Computed values

formula, case, functional, remark, result
an adlayer of Al(CH3) on Cu(111), 0.9 nm² cell, rev-vdW-DF2, not checked against measurements; lies above a mixture of thinner and denser layers in rev-vdW-DF2, "mean formation energy per adsorbate (3.3 per nm², against Al(s), CH4(g) and H2(g)) -0.12 eV; mean formation energy per adsorbate (11.1 per nm², against Al(s), CH4(g) and H2(g)) 0.41 eV"
surface-bound CH3CH(CH3)O on the mixed N/Ti-terminated (100) plane of TiN, simulation cell of 1.07 nm² in the surface plane, RPBE//rev-vdW-DF2, not checked against measurements, "mean formation energy per adsorbate (0.9 per nm², against CH4(g), H2O(g) and H2(g)) 1.94 eV; mean formation energy per adsorbate (3.7 per nm², against CH4(g), H2O(g) and H2(g)) 2.07 eV; mean formation energy per adsorbate (4.7 per nm², against CH4(g), H2O(g) and H2(g)) 2.25 eV; mean formation energy per adsorbate (5.6 per nm², against CH4(g), H2O(g) and H2(g)) 2.62 eV; mean formation energy per adsorbate (6.5 per nm², against CH4(g), H2O(g) and H2(g)) 3.15 eV"
OH(ads) on Rh(211), simulation cell of 1.07 nm² in the surface plane, optB88-vdW//rev-vdW-DF2, -, "mean formation energy per adsorbate (15.9 per nm², against H2O(g) and H2(g)) -0.02 eV; mean formation energy per adsorbate (16.9 per nm², against H2O(g) and H2(g)) 0.03 eV"
surface-bound CH2CHCH2 on the mixed Co/Si-terminated (110) plane of CoSi2, simulation cell of 1.21 nm² in the surface plane, rev-vdW-DF2, not checked against measurements; lies above a mixture of thinner and denser layers in rev-vdW-DF2, "mean formation energy per adsorbate (4.1 per nm², against CH4(g) and H2(g)) 2.47 eV; mean formation energy per adsorbate (5.8 per nm², against CH4(g) and H2(g)) 2.93 eV"
adlayer of atomic N on Mo/N-terminated β-Mo2N(001), simulation cell of 1.08 nm² in the surface plane, r2SCAN+rVV10//rev-vdW-DF2, not checked against measurements; lies above a mixture of thinner and denser layers in rev-vdW-DF2, "mean formation energy per adsorbate (3.7 per nm², against N2(g)) -1.24 eV"
an adlayer of atomic O on Ni/Si-terminated NiSi(010) (axes b < a < c), 1.16 nm² cell, optB88-vdW//rev-vdW-DF2, not checked against measurements, "mean formation energy per adsorbate (0.9 per nm², against O2(g)) -3.74 eV; mean formation energy per adsorbate (3.5 per nm², against O2(g)) -3.75 eV"
an adlayer of HCOO on Ir(211), 1.09 nm² cell, r2SCAN+rVV10//rev-vdW-DF2, -, "mean formation energy per adsorbate (8.2 per nm², against H2O(g), CH4(g) and H2(g)) 1.35 eV; mean formation energy per adsorbate (9.1 per nm², against H2O(g), CH4(g) and H2(g)) 1.53 eV; mean formation energy per adsorbate (11.0 per nm², against H2O(g), CH4(g) and H2(g)) 1.93 eV"
adlayer of Cp on N-terminated ε-TaN(10-11), simulation cell of 1.12 nm² in the surface plane, optB88-vdW//rev-vdW-DF2, not checked against measurements; lies above a mixture of thinner and denser layers in rev-vdW-DF2, "mean formation energy per adsorbate (2.7 per nm², against CH4(g) and H2(g)) 3.93 eV"
adlayer of ScCp on Al/Sc-terminated Al3Sc(111), simulation cell of 1.16 nm² in the surface plane, optB88-vdW//rev-vdW-DF2, not checked against measurements, "mean formation energy per adsorbate (0.9 per nm², against Sc(s), CH4(g) and H2(g)) 3.52 eV; mean formation energy per adsorbate (1.7 per nm², against Sc(s), CH4(g) and H2(g)) 3.49 eV; mean formation energy per adsorbate (2.6 per nm², against Sc(s), CH4(g) and H2(g)) 3.48 eV; mean formation energy per adsorbate (3.4 per nm², against Sc(s), CH4(g) and H2(g)) 3.48 eV; mean formation energy per adsorbate (4.3 per nm², against Sc(s), CH4(g) and H2(g)) 3.79 eV; mean formation energy per adsorbate (5.2 per nm², against Sc(s), CH4(g) and H2(g)) 4.01 eV"
cyclopentadienyl adsorbates on ruthenium (0001), simulation cell of 1.59 nm² in the surface plane, r2SCAN+rVV10//rev-vdW-DF2, not checked against measurements; lies above a mixture of thinner and denser layers in rev-vdW-DF2, "mean formation energy per adsorbate (3.8 per nm², against CH4(g) and H2(g)) 5.00 eV"
adlayer of atomic Cl on Ni-terminated δ-Ni2Si(100) (axes b < a < c), simulation cell of 1.05 nm² in the surface plane, RPBE//rev-vdW-DF2, not checked against measurements; the surface itself rearranges, "mean formation energy per adsorbate (9.6 per nm², against Cl2(g)) -1.11 eV"
an adlayer of CHC on Mo/Si-terminated tetragonal MoSi2(110), 1.25 nm² cell, optB88-vdW//rev-vdW-DF2, not checked against measurements; the surface itself rearranges; at best metastable in rev-vdW-DF2, "mean formation energy per adsorbate (9.6 per nm², against CH4(g) and H2(g)) 3.76 eV"
layer of H adatoms on ScSi(010) with Sc/Si termination (c < a < b setting), simulation cell of 1.16 nm² in the surface plane, optB88-vdW//rev-vdW-DF2, not checked against measurements, "mean formation energy per adsorbate (13.8 per nm², against H2(g)) -0.12 eV; mean formation energy per adsorbate (16.3 per nm², against H2(g)) -0.04 eV; mean formation energy per adsorbate (20.6 per nm², against H2(g)) 0.06 eV"
atomic phosphorus adsorbed as a layer on Al-terminated θ-CuAl2(001), simulation cell of 1.46 nm² in the surface plane, rev-vdW-DF2, not checked against measurements, "mean formation energy per adsorbate (0.7 per nm², against PH3(g) and H2(g)) -1.46 eV"
adsorbate layer of C2H5 on Al3Ta(110) with Al termination, simulation cell of 1.4 nm² in the surface plane, optB88-vdW//rev-vdW-DF2, not checked against measurements, "mean formation energy per adsorbate (0.7 per nm², against CH4(g) and H2(g)) 0.93 eV; mean formation energy per adsorbate (2.2 per nm², against CH4(g) and H2(g)) 0.95 eV; mean formation energy per adsorbate (2.9 per nm², against CH4(g) and H2(g)) 0.95 eV; mean formation energy per adsorbate (4.3 per nm², against CH4(g) and H2(g)) 0.97 eV; mean formation energy per adsorbate (5.0 per nm², against CH4(g) and H2(g)) 1.02 eV; mean formation energy per adsorbate (5.7 per nm², against CH4(g) and H2(g)) 1.10 eV"
adlayer of CoCp on Co(0001), simulation cell of 1.33 nm² in the surface plane, rev-vdW-DF2, not checked against measurements; at best metastable in rev-vdW-DF2, "mean formation energy per adsorbate (3.8 per nm², against Co(s), CH4(g) and H2(g)) 5.47 eV"
surface-bound CH on the mixed Si/Ti-terminated (0001) plane of Ti5Si3, simulation cell of 1.44 nm² in the surface plane, RPBE//rev-vdW-DF2, not checked against measurements; the surface itself rearranges; its magnetic state may differ from rev-vdW-DF2's; the program warned about an electronic state, "mean formation energy per adsorbate (9.7 per nm², against CH4(g) and H2(g)) 1.69 eV"
adlayer of WCp on W(110), simulation cell of 1.14 nm² in the surface plane, r2SCAN+rVV10//rev-vdW-DF2, not checked against measurements; lies above a mixture of thinner and denser layers in rev-vdW-DF2, "mean formation energy per adsorbate (1.8 per nm², against W(s), CH4(g) and H2(g)) 5.00 eV; mean formation energy per adsorbate (2.6 per nm², against W(s), CH4(g) and H2(g)) 4.87 eV; mean formation energy per adsorbate (4.4 per nm², against W(s), CH4(g) and H2(g)) 5.57 eV"
surface-bound NH on the mixed Al/Co-terminated (110) plane of CoAl, simulation cell of 0.91 nm² in the surface plane, RPBE//rev-vdW-DF2, not checked against measurements; may include the slab's own magnetism, "mean formation energy per adsorbate (8.8 per nm², against NH3(g) and H2(g)) 0.14 eV"
"adsorbed NH on Si-terminated PtSi(011), with lattice axes ordered b < a < c", simulation cell of 1.58 nm² in the surface plane, optB88-vdW//rev-vdW-DF2, not checked against measurements; the surface itself rearranges; at best metastable in rev-vdW-DF2; lies above a mixture of thinner and denser layers in rev-vdW-DF2, "mean formation energy per adsorbate (11.4 per nm², against NH3(g) and H2(g)) 0.40 eV; mean formation energy per adsorbate (12.0 per nm², against NH3(g) and H2(g)) 0.39 eV"
"SiH3/RuSi(110), CsCl-type, Ru/Si-terminated surface", simulation cell of 0.97 nm² in the surface plane, optB88-vdW//rev-vdW-DF2, "not checked against measurements; the surface itself rearranges; a forced packing, past saturation", "mean formation energy per adsorbate (9.3 per nm², against SiH4(g) and H2(g)) -0.12 eV"
an adlayer of SiF on Pt(111), 1.29 nm² cell, r2SCAN+rVV10//rev-vdW-DF2, "the surface itself rearranges; may be far too high, as forms that rebuild the surface were set aside", "mean formation energy per adsorbate (7.8 per nm², against HF(g), SiH4(g) and H2(g)) -3.46 eV"
surface-bound C2H5 on the mixed Al/Ir-terminated (110) plane of IrAl, simulation cell of 1.02 nm² in the surface plane, RPBE//rev-vdW-DF2, "not checked against measurements; a forced packing, past saturation", "mean formation energy per adsorbate (9.8 per nm², against CH4(g) and H2(g)) 3.13 eV"
layer of NH adsorbed on the silicon-terminated (021) face of ZrSi2 (indexed with c < a < b), simulation cell of 0.92 nm² in the surface plane, rev-vdW-DF2, "not checked against measurements; the surface itself rearranges; may be far too high, as forms that rebuild the surface were set aside", "mean formation energy per adsorbate (15.3 per nm², against NH3(g) and H2(g)) -0.37 eV; mean formation energy per adsorbate (16.4 per nm², against NH3(g) and H2(g)) -0.30 eV"